Ru(tmm)(CO)3 adsorbed on Ru(0001) precovered with 3.8 NH per nm², 1.59 nm² cell, tmm: trimethylenemethane | rev-vdW-DF2 (remark: an adsorbed state may be short-lived) | shortest Ru(adsorbate)–Ru(surface) bond length: 2.71 Å | minimum adsorbate–surface C–Ru distance: 2.08 Å | minimum adsorbate–surface O–Ru distance: 2.20 Å | r_max(Ru–C), adsorbate-internal bonds: 2.27 Å | longest carbon-carbon bond length in the adsorbate: 1.48 Å | r_max(C–O), adsorbate-internal bonds: 1.25 Å